Simulation summary

At the r²SCAN level, AlInMgS4 (space group Imma, no. 74) shows a r²SCAN bandgap excluding SOC of 1.54 eV.